First-principles data

BEEF-vdW on rev-vdW-DF2 geometries predicts that an ordered monolayer of the thiol C6HF5S (R-SH → RS* + H*, R = pentafluorophenyl, H* on a surface anion) on alpha-phase Al<sub>2</sub>O<sub>3</sub> with a clean exposed (0001) plane (surface density 3.41 molecules per nm², 2 in each cell) (remark: not checked against measurements) has an energy change per molecule on reaction of the gas with the uncoated surface (negative if energy is released) of -1.58 eV.
LAK on r2SCAN geometries predicts that an O atom (neighbours Ga at 1.84 Å (which has 3 O), Zn at 1.84 Å (3 O), In at 2.07 Å (5 O); 2.57 Å from the defect) at an O vacancy holding one H (charge +1; as H on metal; the missing O was bonded to 1 Ga and 3 Zn; nearest metals Ga at 1.7 Å, Zn at 2.0 Å, Zn at 2.3 Å, Zn at 2.6 Å and Ga at 3.8 Å) in low-density amorphous InGaZnO<sub>4</sub> (4.75 g/cm³) (remark: such values missed their lab check; a learned potential made the glass) has a NQCC C_Q for ¹⁷O of 3.77 MHz and a quadrupolar asymmetry parameter η<sub>Q</sub> of 0.35.
LDA predicts that cation-codoped polar orthorhombic ZrO<sub>2</sub> containing Gd (6.25% of cation sites) and Ta (6.25% of cation sites) (fully relaxed, single Zr<sub>28</sub>Gd<sub>2</sub>Ta<sub>2</sub>O<sub>64</sub> SQS) has a one third of the trace of the static dielectric tensor at fixed strain of 25.1, an ε<sub>11</sub>^S (static, a = long axis) of 21.7, a static relative permittivity ε<sub>r</sub> along the b axis at constant strain of 27.6 and a static k value along the polar c axis at fixed strain of 26.0.
r2SCAN gives diffusion of the Si vacancy along the coincidence interface of tetragonal MoSi2(110) with bcc Ta(110) (domain matching at 3:7 surface unit cells, 24.7° twist, Ta carrying strains of 1.4% and -3.1%) (remark: this method missed its lab check; an idealized interface) an E<sub>m</sub> along [-111] of 0.76 eV, a migration energy in the plane, orthogonal to [-111] of 0.76 eV, a lowest activation energy for migration along the boundary minus that in the bulk of 0.18 eV and a migration barrier in the easiest direction minus the bulk's, plus the segregation energy of -0.53 eV.
LDA gives GaN (wurtzite), Ca content 16.7% and Ti content 16.7% of cation sites ((0001) film, biaxial strain ε = 0%, one Ga<sub>32</sub>Ca<sub>8</sub>Ti<sub>8</sub>N<sub>48</sub> quasirandom cell, no domain walls) (remark: the same calculation in r2SCAN+rVV10 missed its lab check) an effective d<sub>33</sub> of a film clamped by its substrate, along the film normal of 5.30 pm/V.
r2SCAN+rVV10 gives cluster of 5 Co atoms on Ru(0001) (most stable of the structures adsorbed flat) a minimum intra-cluster Co-Co bond length of 2.51 Å, a minimum distance to surface Ru atoms of 2.42 Å, a net Bader charge of the cluster of 0.67 e, a cluster net spin magnetic moment from Hirshfeld analysis of 10.6 μ_B and a cluster/support interaction energy with the isolated cluster kept at its adsorbed geometry (positive for attraction) of 12.93 eV.
rev-vdW-DF2 predicts that atomic nitrogen overlayer on the tungsten (110) surface (in-plane cell area 1.14 nm²) (remark: the surface itself rearranges) has a work function for an areal density of 14.9 adsorbates per nm² of 6.07 eV, an average Bader charge per adsorbate at a coverage of 14.9 nm⁻² of -1.26 e, a work function for an areal density of 15.8 adsorbates per nm² of 6.07 eV and an average Bader charge per adsorbate at a coverage of 15.8 nm⁻² of -1.26 e.
r2SCAN-D4//ωB97X-D3(BJ) predicts that the gas-phase dissociation Zr(MeCp)Me(OMe) → Zr(MeCp)(OMe) + CH3 (remark: not checked against measurements) has a bond dissociation energy at 0 K of 2.78 eV.
r2SCAN predicts that Ag on W's site in amorphous W2N (mean over sites) (remark: not checked against measurements; a learned potential made the glass; sites were chosen for an easy hop of the host's atom) has an energy gained on bringing a W vacancy from far away to a neighbouring site of 0.14 eV.
PBEsol predicts that Rh_5/α-cristobalite SiO<sub>2</sub>(101), Cl coverage 4.9 per nm² (most stable cluster geometry obtained, surface reaction not included) (remark: the same calculation in r2SCAN+rVV10 missed its lab check; may include a change of the surface itself; rests on an intact structure that is metastable against reacting with the surface; a cluster reacted with the surface in this method; the flat form isn't level) has a −E<sub>form</sub> per atom of the adsorbed cluster, relative to isolated adatoms (positive = stable) of 1.60 eV, an energy cost of splitting off one atom as an isolated adatom of 2.52 eV, an E<sub>f</sub>/atom, referenced to the bulk metal of 2.81 eV, a cohesive energy per atom of the adsorbed cluster, including its bonding to the surface, vs. free atoms (positive = bound) of 3.87 eV and an energy cost of dividing into two surface-bound clusters with 3 and 2 atoms of 5.10 eV.
transition-state theory on rev-vdW-DF2//r2SCAN+rVV10 predicts that the reaction MoO2Cl2 → MoO2Cl* + Cl* at a full inhibitor layer of methanethiol (bound by MeSH → CH3S* + ½ H2; 7.8 per nm²), less one molecule per cell, on clean Mo(110) surface (supercell area 1.54 nm², p<sub>gas</sub> = 10 Pa) (remark: not checked against measurements; with estimated vibrations) has a log10(k/s⁻¹) from the adsorbed state at 400 °C of -1.0.
PBEsol on HSE06 geometries predicts that the mean line of the regular Si atoms inside the amorphous SiO2 in a stack of polar-oriented GaN with SiO<sub>2</sub> overlayers (remark: one small model of the interface; the frozen core made Si's shifts 12% too large in test molecules) has a standard deviation of per-atom Si 2p shifts in the initial-state approximation of 0.14 eV.
RPBE//rev-vdW-DF2 gives the reaction CH2NC(CH3)NC* + O* → CHNC(CH3)NC* + OH* on Rh(111) (remark: not checked against measurements) an energy of reaction with all species adsorbed separately of 0.11 eV.
ωB97M-V//ωB97X-D3(BJ) predicts that the gas-phase dissociation Ta(tBu)F4 → TaF4 + tBu (remark: not checked against measurements) has a bond dissociation energy at 0 K of 2.63 eV.
r2SCAN predicts that an O atom (bonded to 1 In, 1 Ga and 2 Zn; 2.98 Å from the defect) at interstitial H (charge -1; as H on metal; nearest metals Ga at 1.6 Å, Zn at 2.1 Å, Zn at 3.0 Å, In at 3.2 Å and Zn at 3.3 Å) in amorphous In-Ga-Zn oxide (In:Ga:Zn = 1:1:2) (remark: such values missed their lab check; a learned potential made the glass; usually not the lowest form at this charge; includes a lasting rearrangement of the glass) has a NQCC C_Q for ¹⁷O of 2.41 MHz and a quadrupolar asymmetry parameter η<sub>Q</sub> of 0.41.
HSE06 gives the •Si≡N3 defect near the interface of Si<sub>3</sub>N<sub>4</sub> on polar-face Al<sub>0.25</sub>Ga<sub>0.75</sub>N (1.0 Å into the amorphous Si3N4 from interface 2, the N face, (000-1), of Al0.25Ga0.75N against Si3N4, total charge 0, reaction: Si• + H2 → Si-H + H) (remark: one path at one site in one model; not checked against measurements) an IS energy referenced to the separated reactants, neutral dangling bond and gas-phase H<sub>2</sub> of 0.20 eV, an E<sub>TS</sub> − E(DB⁰) − E(H<sub>2</sub>, gas) of 0.77 eV and a reaction energy ΔE<sub>r</sub> with non-interacting reactants and non-interacting products of 0.59 eV.